Simulation summary

Tetrakis(ethylmethylamido)hafnium adsorbed on a full inhibitor layer of bis(dimethylamino)dimethylsilane (bound by SiMe2(NMe2)2 + H* → SiC4H12N* + C2H7N; 1.7 per nm²) on amorphous HfO2 with 6.7 OH per nm² (1.19 nm² cell) was studied in transition-state theory on HSE06-D3(BJ)//r²SCAN+rVV10 (remark: not checked against measurements; one patch of a glass that a learned potential made; with estimated vibrations), where its Arrhenius activation energy of molecular desorption (250 °C) equals 1.03 eV, its log10 of the rate constant of molecular desorption in s⁻¹ (150 °C) equals 8.2, its log10 of the rate constant of molecular desorption in s⁻¹ (250 °C) equals 10.5 and its log10 of the rate constant of molecular desorption in s⁻¹ (350 °C) equals 12.1.